Task: estimate the PBE+D3(BJ) result for Mo2SSe3 in P3m1.
Answer: directional harmonic mean hole mass ⟨1/m<sub>h</sub>*⟩⁻¹ 0.888 mₑ

Q: What does PBEsol give for anatase HfO<sub>2</sub>?
A: The crystal density is 8.368 g/cm³, the ⟨d<sub>NN</sub>⟩ is 2.055 Å, the unit cell dimension a is 3.984 Å, the lattice parameter c is 10.53 Å and the mean nearest-neighbour (NN) distance of hafnium for a coordination number of 6 is 2.079 Å.
When HfO2 (tetragonal, P42/nmc) is measured, the density is 10.1 g/cm³.

Task: estimate the PBE result for Cu<sub>4</sub>TiS<sub>4</sub> in I-42m.
Answer: ΔE<sub>f</sub> -0.6 eV atom⁻¹

Q: What does PBE give for Cu3TeSe in Pm (2 + 2 superlattice)?
A: The mean density of states in a window of roughly ±0.4 eV centred on E<sub>F</sub> is 0.424 states/eV per atom.

Task: estimate the rVV10 result for an atomically thin sheet of SnBiSbTe<sub>4</sub> (parallel bilayer, Te-on-Bi stacking) (remark: doubtful).
Answer: CBM depth below vacuum 4.6 eV

Task: estimate the PBE+D3(BJ) result for an atomically thin sheet of InTe (bilayer, parallel stacking, Te above a hollow site).
Answer: valence band maximum below the vacuum level 5.0 eV

Task: estimate the rev-vdW-DF2 result for an atomically thin sheet of CoO<sub>2</sub>.
Answer: mean density of states in a window of roughly ±0.2 eV centred on E<sub>F</sub> 0.757 states/eV per atom, DOS spin polarization near E<sub>F</sub> -74.90 % and maximum atom-resolved spin moment 0.755 Bohr magnetons

Q: What does MACE-MPA-0 (machine-learned potential) give for TaNbVC<sub>2</sub> in R3m?
A: The mean atomic volume is 12 Å³/atom.

Task: estimate the PET-OMat-S (machine-learned potential) result for FeCo<sub>2</sub> in P-6m2.
Answer: ΔE<sub>f</sub> 0.1 eV atom⁻¹

Task: estimate the PBE+D3(BJ) result for an atomically thin sheet of PtO<sub>2</sub> (180°-twisted bilayer with O directly above non-interfacial O).
Answer: unit cell dimension a 3.141 Å, ⟨d<sub>NN</sub>⟩ 2.046 Å, thickness t measured between outermost atomic centres 6.186 Å and spacing d between monolayer centers in the bilayer 4.289 Å

Task: estimate the PET-OMAD-S (machine-learned potential) result for NbWCN in Pmm2.
Answer: ΔE<sub>f</sub> -0.7 eV atom⁻¹

Q: What does LDA give for an atomically thin sheet of NbS<sub>2</sub> (2L, θ = 180°, S atop Nb)?
A: The E<sub>vac</sub> − E<sub>F</sub> is 6.3 eV.